Computed values

According to RPBE ΔSCF on r²SCAN+rVV10 geometries, a surface Ti atom (bonded to 8 Si, and to Cl of the adsorbate; 0.1 Å above the adsorbate-free surface's top heavy atom; one of 2 alike) beside reacted SOCl2 (split into S (on Si and Ti), O (on Si and Ti) and 2 × Cl (on Ti)) on clean (001)-oriented C54 TiSi2 surface (areal coverage of 0.64 per square nanometer) (remark: its lab check passed, but had no case like this; the thin slab distorts; the surface is metastable, as it has a lower form; its calibration, in a metal, may not carry over; other products may be lower) has a Ti 2p3/2 binding energy (referenced to the Fermi level, calibrated to one measured line) of 454.20 eV. According to PBEsol ΔSCF on r²SCAN+rVV10 geometries, a surface Ti atom (bonded to 5 O, and to F of the adsorbate; 0.4 Å below the adsorbate-free surface's top heavy atom; one of 2 alike) beside reacted XeF2 (split into Xe (with no bond to the surface) and 2 × F (on Ti)) on bare, unpassivated (101) surface of the anatase polymorph of TiO2 (areal coverage of 0.86 per square nanometer) (remark: its lab check passed, but had no case like this; its calibration, in a metal, may not carry over; other products may be lower; less sure, as electrons probably drifted into a level that the hole pulls down; less sure for a transition metal in a compound) has a Ti 2p3/2 BE (vs. E_vac of the adsorbate-free surface, one-point calibration to experiment) of 463.12 eV. According to RPBE ΔSCF on r²SCAN+rVV10 geometries, a surface Ti atom (bonded to 5 N and H; 0.2 Å below the adsorbate-free surface's top heavy atom) beside the adsorbed product of the step Ta(NtBu)(NEt2)3 → Ta(NtBu)(NEt2)2* + NEt2* on bare TiN(100) (coverage 0.86 per nm²) (remark: its lab check passed, but had no case like this; its calibration, in a metal, may not carry over; the product may have lower forms) has a Ti 2p3/2 binding energy (referenced to the Fermi level, calibrated to one measured line) of 454.71 eV.